Simulation summary

harmonic transition-state theory on r2SCAN+rVV10//rev-vdW-DF2 predicts that CH3CH2OH(ads) → CH3CHOH(ads) + H(ads) on Ru(0001) with 0.6 nm⁻² of preadsorbed para-cymene (1.59 nm² cell, cymene: p-cymene) (remark: the same calculation in rev-vdW-DF2 missed its lab check on clean surfaces' barriers) has a decadic logarithm of the forward rate coefficient in s⁻¹ at 200 °C of 7.1, a decadic logarithm of the forward rate coefficient in s⁻¹ at 300 °C of 8.0, a decadic logarithm of the forward rate coefficient in s⁻¹ at 400 °C of 8.7 and a log₁₀(k_−1/s⁻¹), reverse step, per site with θ = 1 for each reacting adsorbate, T = 300 °C of 5.7.
harmonic transition-state theory on RPBE//rev-vdW-DF2 predicts that the decomposition of *HCOOH to *HCO and *OH on CH2CHCH2-modified Rh(211) (CH2CHCH2 coverage 2.8 nm⁻²) (supercell area of 1.07 nm²) (remark: the layer rearranges into a higher form than its reference, and a lower one may exist; the reactant is unbound in this method, so this means little) has a decadic logarithm of the forward rate coefficient in s⁻¹ at 200 °C of 3.8, a decadic logarithm of the forward rate coefficient in s⁻¹ at 300 °C of 5.3 and a decadic logarithm of the forward rate coefficient in s⁻¹ at 400 °C of 6.3.
harmonic transition-state theory on RPBE//rev-vdW-DF2 predicts that the MeCpH → MeCp + H step on Ir(100), all species adsorbed (MeCpH: 1-methylcyclopentadiene) has a decadic logarithm of the forward rate coefficient in s⁻¹ at 200 °C of 10.7, a decadic logarithm of the forward rate coefficient in s⁻¹ at 300 °C of 11.3, a decadic logarithm of the forward rate coefficient in s⁻¹ at 400 °C of 11.6, a log₁₀(k_−1/s⁻¹), reverse step, per site with θ = 1 for each reacting adsorbate, T = 300 °C of 3.9 and a log10 of the probability of reaction per surface impingement from the gas at 300 °C of 0.0.